Calculated properties

## the gas-phase insertion Si(CH3)3(N(CH3)2) + GeH2 → CH3GeH2Si(CH3)2N(CH3)CH3
ωB97X-D3(BJ) results
Si···C distance for the cleaved bond in the product: 3.57 angstrom
Mayer bond order (MBO) of the cleaved Si–C bond in the product: 0.00
new Si–Ge bond length in the product: 2.38 angstrom
BO_Mayer(Si–Ge) of the new bond in the product: 0.93
new Ge–C bond length in the product: 1.96 angstrom
BO_Mayer(Ge–C) of the new bond in the product: 1.06

## the transition state of the gas-phase reaction CoCp(CO)2 + Si(OCH3)(OSiH3)3 → Co(CH3O)(CO)2 + Si(OSiH3)3(cyclo[CHCHCHCHCH]), singlet path, step 2 of 2; second reactant: a molecular model of a methoxy group; surface modeled: silica
ωB97X-D3(BJ) results
d(Si–C) for the bond formed by the reaction: 1.90 angstrom
Si–C Mayer BO (bond made in the reaction): 0.86

## product-side complex on the gas-phase silylation pathway from Al(CH3)2Cl + Si2Cl6 to Al(SiCl3)(CH3)Cl + SiCl3CH3, total electron spin 0
ωB97X-D3(BJ) results
d(Si–C) for the bond formed by the reaction: 1.83 angstrom
Si–C Mayer BO (bond made in the reaction): 1.22